{"compound": "Sc2Se2Te", "space_group": "Immm, no. 71", "system": "(100) surface plane, thickness t = 7.8 Å", "method": "TM", "calculated bandgap energy [eV]": 1.00}
{"compound": "La2AgBi", "space_group": "P4/mmm", "system": "neutral La vacancy, 32-atom cell, from the pure elements", "method": "PET-OMAD-S (machine-learned potential)", "formation energy [eV]": 1.61}
{"compound": "W2Mo3", "space_group": "I4/mmm", "system": "(110) surface, 8.9 Å film", "method": "GGA-PBEsol", "electronic density of states near the Fermi level (within about 0.2 eV) [states/eV per atom]": 0.817}
{"compound": "NiSrSi3", "space_group": "I4mm, no. 107", "system": "substitutional Ge impurity at the Si site (5-fold site), site fraction 1/27", "method": "HSE", "electronic density of states near the Fermi level (within about 0.4 eV) [states/eV per atom]": 0.274}
{"compound": "Zr4MgN5", "space_group": "I4/m, no. 87", "system": "neutral N vacancy defect (next to 2 Mg and 4 Zr), 30-atom host supercell", "method": "r²SCAN", "electronic density of states near the Fermi level (within about 0.4 eV) [states/eV per atom]": 0.236}
{"compound": "Hf3Y5As8", "space_group": "R-3m, no. 166", "system": "substitutional Sb impurity at the As site (next to 3 Hf and 3 Y), site fraction 1/16", "method": "LDA", "remark": "doubtful: it includes the strain energy of another functional's geometry", "substitutional energy [eV]": 1.16}
{"compound": "CuSr2O2Br", "space_group": "R-3m, no. 166", "system": "(11-20) surface plane, thickness t = 6.0 Å", "method": "r²SCAN", "ionization potential [eV]": 3.14}
{"compound": "silver aluminum ditelluride", "space_group": "Pmn21, no. 31", "system": "(010) surface plane, thickness t = 8.8 Å", "method": "HSE", "ionization potential [eV]": 5.28}
{"compound": "Ta3AlB8", "space_group": "P6/mmm", "system": "neutral Ta-on-Al antisite, 48-atom cell", "method": "optB86b-vdW", "electronic density of states near the Fermi level (within about 0.4 eV) [states/eV per atom]": 0.269}
{"compound": "MoW2TaS8", "space_group": "Cm, no. 8", "system": "substitutional P impurity at the S site (site 1 of 8), site fraction 1/32", "method": "r²SCAN", "remark": "doubtful: it includes the strain energy of another functional's geometry", "substitutional energy [eV]": 1.85}
{"compound": "YZrSe3", "space_group": "P21/m", "system": "(010) surface, 3.8 Å film", "method": "HISS", "remark": "doubtful: this k-mesh is coarse for a metal", "ionization potential [eV]": 4.89}
{"compound": "Cu3Ba2O5", "space_group": "Cmmm, no. 65", "method": "GGA-PBEsol", "bulk modulus K [GPa]": 105}